r2SCAN meta-GGA gives the 13 non-hydroxyl O atoms (those within 4 Å of the defect) at interstitial H (charge +1; as a hydroxyl; nearest metals Ga at 2.5 Å, In at 2.7 Å, Zn at 2.7 Å, In at 2.9 Å and Ga at 2.9 Å) in In-Ga-Zn oxide (amorphous, 1:2:1 metal atomic ratio) (remark: not checked against measurements; a learned potential made the glass; without the cell's charged background, about 0.2 eV higher per unit of positive charge) a mean initial-state O 1s binding-energy shift (relative to the same atoms without the defect) of 0.02 eV.